Simulation summary

According to PBEsol+D3(BJ), ordered GaP0.75As0.25 [P3m1, No. 156] has a mean atomic volume of 20.7 A^3/atom.
At the rev-vdW-DF2 level, scrutinyite (O2Pb) (remark: doubtful: it includes the strain energy of another functional's geometry) shows a formation energy from the elements of -1.02 eV atom⁻¹. When O2Pb (Pbcn) is measured, the formation enthalpy is -63.2 kcal/mol (α, 298 K).